DFT results

compound, system, theory, remark, result
O in place of one Si atom 2.7 Å below the Si-terminated hexagonal MoSi2(10-11) surface, O relaxes off the site, RPBE on rescaled rev-vdW-DF2 geometries, "the same calculation in rev-vdW-DF2 missed its lab check on pure metals; metastable, as the impurity lies lower away from the site", "substitution energy of O for Si (O referenced to gas-phase H2O minus H2, Si to solid Si) 2.60 eV; seg. energy (ref. like site at depth 4.5 Å, negative favors this site) -0.84 eV"
Mo in place of one Co atom 3.8 Å below the Si-terminated CoSi2(111) surface, -, r2SCAN+rVV10 on rescaled rev-vdW-DF2 geometries, "the same calculation in rev-vdW-DF2 missed its lab check on pure metals; the thin clean slab is slightly more stable with its upper planes slid; a whole plane shifted sideways, so it may depend on the slab's size", substitution energy of Mo for Co relative to solid Mo and ferromagnetic bulk Co 2.28 eV
Ru in place of one Mo atom 2.5 Å below the Mo(111) surface, -, r2SCAN+rVV10 on rescaled rev-vdW-DF2 geometries, the same calculation in rev-vdW-DF2 missed its lab check on pure metals, "Ru_Mo defect formation energy with chemical potentials from solid Ru and solid Mo 0.53 eV; seg. energy (ref. like site at depth 5.2 Å, negative favors this site) -0.05 eV"
substitutional C at the Si site 1.6 Å below the Ni/Si-terminated NiSi(010) surface, axes b < a < c, r2SCAN+rVV10 on rescaled rev-vdW-DF2 geometries, "the same calculation in rev-vdW-DF2 missed its lab check on pure metals; metastable, as a structure with a displaced host atom lies lower", "formation energy of substitutional C at the Si site with respect to CH4(g) − 2 H2(g) and Si(s) 3.96 eV; seg. energy (ref. like site at depth 5.0 Å, negative favors this site) -0.43 eV"